DFT results

the reaction HCOOH* → COOH* + H* on Mo(110) precovered with 3.6 PF3 per nm², 1.12 nm² cell / rev-vdW-DF2 / C–H distance in the transition state, breaking bond: 1.45 Å / abs(ν_imag) at the TS, rigid slab: 634 cm^-1 / net adsorbate charge at the transition state from Bader analysis: -0.87 e / zero-point vibrational energy correction to the forward reaction barrier: -0.16 eV
reaction Rh(EtCp)(chd)* + O* → Rh(cyclo[CH2CHCHCHCHCH])(EtCp)* + OH* on Rh(211) precovered with 7.9 O per nm², 1.78 nm² cell, chd: 1,3-cyclohexadiene / rev-vdW-DF2 (remark: the surface itself rearranges; the layer rearranges into a higher form than its reference, and a lower one may exist; the barrier may be too low, as DFT didn't follow the whole path) / C–H distance in the transition state, breaking bond: 1.35 Å / H-O bond length in the transition state (forming bond): 1.40 Å / abs(ν_imag) at the TS, rigid slab: 1366 cm^-1 / net adsorbate charge at the transition state from Bader analysis: 0.11 e / zero-point vibrational energy correction to the forward reaction barrier: -0.12 eV